As measured, Sn3N4 (γ, spinel, Fd-3m) has a bulk modulus of 149 GPa (equation of state).
Q: What does DFT (LDA) give for β-tritin tetranitride?
A: The bulk modulus is 130 GPa.